Q: What does r²SCAN give for RuTcTi₂ (Fm3̄m, cubic)?
A: The shear modulus is 99 GPa and the Young's modulus is 258 GPa.

Q: What does r²SCAN+rVV10 give for CuGe₂P₃ (Cc, monoclinic)?
A: The shear modulus is 59 GPa and the Young's modulus is 147 GPa.

Task: estimate the r²SCAN result for PdAs₂ (C2/c, monoclinic).
Answer: shear modulus 46 GPa and Young's modulus 118 GPa

Q: What does r²SCAN give for GaZn₂CuPd₂ (Pmc2₁, orthorhombic)?
A: The shear modulus is 34 GPa and the Young's modulus is 96 GPa.

Q: What does r²SCAN+rVV10 give for SnIn₃Pt₂Pd₂Ti₄Li₃ (Cm, monoclinic)?
A: The shear modulus is 62 GPa and the Young's modulus is 162 GPa.

Q: What does r²SCAN give for CdZnGe2As4 (I-4)?
A: The shear modulus is 37 GPa and the Young's modulus is 93 GPa.

Q: What does r²SCAN+rVV10 give for SnRb₄CsP₃ (P2₁/c, monoclinic)?
A: The shear modulus is 11 GPa and the Young's modulus is 28 GPa.

Q: What does r²SCAN+rVV10 give for Ba6O (R-3)?
A: The shear modulus is 6 GPa and the Young's modulus is 15 GPa.

Q: What does r²SCAN give for KNaLiAs (R3m)?
A: The shear modulus is 13 GPa and the Young's modulus is 29 GPa.

Q: What does r²SCAN give for GaAlSb2 (P-4m2)?
A: The shear modulus is 33 GPa and the Young's modulus is 83 GPa.

Task: estimate the r²SCAN+rVV10 result for Mo8BS16Br3 (R32).
Answer: shear modulus 24 GPa and Young's modulus 60 GPa

Task: estimate the r²SCAN result for ZrHf₂B₂C₂ (R3m, rhombohedral).
Answer: shear modulus 205 GPa and Young's modulus 480 GPa

Task: estimate the r²SCAN+rVV10 result for GeSiAs₂ (R3m, rhombohedral).
Answer: shear modulus 28 GPa and Young's modulus 67 GPa

Q: What does r²SCAN give for bcc Ta?
A: The shear modulus is 66 GPa and the Young's modulus is 180 GPa.
Measurements on it find a shear modulus of 69.2 GPa (bcc) and a Young's modulus of 186 GPa (wire).

Task: estimate the r²SCAN+rVV10 result for KGeSb (P63mc).
Answer: shear modulus 20 GPa and Young's modulus 49 GPa

Task: estimate the r²SCAN result for cubic perovskite MoBaO₃ (Pm3̄m, cubic).
Answer: shear modulus 96 GPa and Young's modulus 245 GPa
As measured, it has a shear modulus of 94 GPa (cubic perovskite).

Task: estimate the r²SCAN result for Ta₆Cs₈O₁₉ (I4/m, tetragonal).
Answer: shear modulus 9 GPa and Young's modulus 23 GPa

Q: What does r²SCAN give for MoVTi₂C₄ (P6₃/mmc, hexagonal)?
A: The shear modulus is 210 GPa and the Young's modulus is 512 GPa.

Task: estimate the GGA-PBEsol result for Mo₂V₄C₅ (C2/m, monoclinic).
Answer: shear modulus 172 GPa and Young's modulus 419 GPa

Task: estimate the r²SCAN result for V₃Ta₃C (P4/mmm, tetragonal).
Answer: shear modulus 49 GPa and Young's modulus 135 GPa

Q: What does r²SCAN give for Ga₁₂PtTb₄ (Im3̄m, cubic)?
A: The shear modulus is 63 GPa and the Young's modulus is 153 GPa.

Q: What does r²SCAN give for KNa5(PO4)2 (P21)?
A: The shear modulus is 19 GPa and the Young's modulus is 50 GPa.

Q: What does r²SCAN give for Ir₃ScB (P6̄m2, hexagonal)?
A: The shear modulus is 51 GPa and the Young's modulus is 143 GPa.

Q: What does r²SCAN+rVV10 give for PdSi3P4 (I-42m)?
A: The shear modulus is 57 GPa and the Young's modulus is 146 GPa.